Computed values

## gaseous TaCl4Br, name: bromotetrachlorotantalum
ωB97X-D3(BJ) results
largest Cl-Ta-Cl angle: 180 degrees